With DFT (r2SCAN), we obtain for a Zn atom (bonded to 4 O; 3.83 Å from the defect) at interstitial H (charge -1; as a hydroxyl; nearest metals Ga at 2.4 Å, Zn at 2.5 Å, In at 3.1 Å, Ga at 3.4 Å and Zn at 3.6 Å) in underdense amorphous InGaZnO4 of density 5.53 g/cm³ (remark: such values missed their lab check; a learned potential made the glass; metals trap two of the electrons, and in HSE06 such forms are almost never as stable as charge +1; includes a lasting rearrangement of the glass) a nuclear quadrupole coupling constant C_Q of ⁶⁷Zn of 16.6 MHz and a η (EFG) of 0.41.